Simulation summary

| crystal | symmetry | method | result |
|---|---|---|---|
| Li3AuSe2 | R-3c | DFT-PBEsol | formation energy from the elements -0.92 eV atom⁻¹ |
| CdRhNiIn | F-43m, no. 216 | r2SCAN+rVV10 | V/N 15.5 Å3/atom |